1. NbCoSn (F-43m): r2SCAN+rVV10 calculated density 8.69 g/cc, energy relative to competing phases -145 meV per atom, E_coh per atom 5.40 eV per atom; vs lab value: density 8.51 g/cm³ (half-Heusler, polycrystal, 99.86% dense, spark plasma sintered, Archimedes)
2. TaS₄ (P4/mcc): r2SCAN calculated density 5.45 g/cc, energy relative to competing phases 133 meV per atom, E_coh per atom 4.58 eV per atom, density of states at the Fermi level 0.19 per eV per atom
3. ZrSb₂ (Pnma): r2SCAN calculated density 7.63 g/cc, energy relative to competing phases 7 meV per atom, E_coh per atom 4.22 eV per atom, density of states at the Fermi level 0.18 per eV per atom
4. NpAc₆O₁₂ (R-3): r2SCAN calculated density 8.58 g/cc, energy relative to competing phases -67 meV per atom, E_coh per atom 6.75 eV per atom
5. Zn₁₂Th (I4/mmm): r2SCAN calculated density 8.35 g/cc, energy relative to competing phases 14 meV per atom, E_coh per atom 2.00 eV per atom, density of states at the Fermi level 0.25 per eV per atom
6. Ti₂MnSr₃O₉ (P-3m1): r2SCAN+U calculated density 5.32 g/cc, energy relative to competing phases -1 meV per atom
7. PbGe₃Se₄ (R3m): r2SCAN+rVV10 calculated density 6.01 g/cc, energy relative to competing phases 77 meV per atom, E_coh per atom 3.54 eV per atom
8. MoHfC₂ (R3m): r2SCAN calculated density 10.85 g/cc, energy relative to competing phases 102 meV per atom, E_coh per atom 7.35 eV per atom, density of states at the Fermi level 0.02 per eV per atom
9. RuRh16Pt7 (Cm): r2SCAN calculated density 15.22 g/cc, energy relative to competing phases 5 meV per atom, E_coh per atom 5.57 eV per atom, density of states at the Fermi level 1.42 per eV per atom
10. Nb₃₀Hf₆C₃₇ (P-31m), nonmagnetic calculation: r2SCAN calculated density 8.55 g/cc, E_coh per atom 7.65 eV per atom, density of states at the Fermi level 0.309 per eV per atom
11. NbHfB₃ (Cmcm): r2SCAN calculated density 9.62 g/cc, energy relative to competing phases 13 meV per atom, E_coh per atom 7.24 eV per atom, density of states at the Fermi level 0.14 per eV per atom
12. InMnCu₂ (Fm-3m): r2SCAN calculated density 8.38 g/cc, energy relative to competing phases 25 meV per atom, E_coh per atom 3.41 eV per atom, density of states at the Fermi level 0.34 per eV per atom; vs lab value: density 8.24 g/cm³ (Heusler)